DFT (LDA) run on Sc3AlN4 (R-3m), (11-20) surface, 4.7 Å film (remark: doubtful: the gap is so narrow that the bands may be crossed or inverted) finished: theoretical band gap Eg = 0.02 eV
PBE0 run on trigonal ordered InSe₀.₅S₀.₅ (P3̄m1) finished: theoretical band gap Eg = 2.00 eV